First-principles data

At the PBEsol level, a neutral Nb vacancy in Nb2CrIr9 (P4/mmm) (48-atom cell, from the pure elements) shows a formation enthalpy of 4.28 eV.

At the vdW-DF-cx level, orthorhombic La5CoAu2 (Pbam) shows a density of states N(E) averaged over approximately EF ± 0.4 eV of 1.078 states/eV per atom.

At the PBEsol level, tetragonal Pt2Ag3 (P42/m) shows a stiffness matrix element C33 of 213.7 GPa, a stiffness matrix element C44 of 74.29 GPa, a Poisson's ratio (Voigt–Reuss–Hill average) of 0.359, a longitudinal sound velocity vl (polycrystalline) of 4.008 km s⁻¹, a polycrystalline shear wave velocity of 1.877 km s⁻¹ and a Debye temperature from elastic constants of 250.2 K.

At the r2SCAN level, tetragonal Sc2BiO2 (I4/mmm) shows a cell parameter a of 3.657 angstrom, a unit-cell edge length c of 12.79 angstrom, a crystallographic density Dx of 6.422 g/cm³, a nearest-neighbor distance averaged over all atoms of 2.342 angstrom and an average distance from Sc to its 4 nearest neighbors of 2.076 angstrom.

According to PBEsol, the (110) face of L21 MnRu2Sn (8.7 Å thick) (remark: not the ground state) has a vacuum work function of 4.56 eV.

According to PBEsol, trigonal CsTiO6I (P312) (remark: doubtful) has a harmonic average of the effective mass of holes over crystal directions of 1.821 m_0.

According to PBEsol, trigonal Ca2MgAg3 (P-3m1) has a V/N of 22.1 Å³/atom.

At the HSE06 level, Li7TaO6 (R3) shows a calculated largest Eg near the Fermi energy of 6.086 eV and a calculated energy gap between occupied and unoccupied states of 6.086 eV.

At the HSE06 level, rhombohedral K4NaAt5 (R-3m) shows a V/N of 46.6 Å³/atom.

At the HSE06 level, the (110) face of tetragonal Sr2Ca (I4/mmm) (8.7 Å thick) shows a vacuum work function of 2.59 eV.

At the PBEsol+D3 level, a two-dimensional structure of monoclinic SrCaI4 (P2/m) (1-layer) shows an ionisation energy of 6.83 eV.

At the PBEsol level, the (10-10) face of trigonal MgYAl4 (P-3m1) (14.3 Å thick) shows a density of states N(E) averaged over approximately EF ± 0.2 eV of 0.549 states/eV per atom.